Computed values

Q: What does DFT (PBEsol) give for L12 Ni3Ge (ε_[111] = +0.8%, uniaxial)?
A: The density of states within about 0.2 eV of the Fermi level is 0.593 states/eV per atom, the mean Fermi velocity is 1.444 10⁵ m/s, the energy relative to the unstrained cell is 0.670 meV/atom and the uniaxial stress, positive in tension is 2.415 GPa.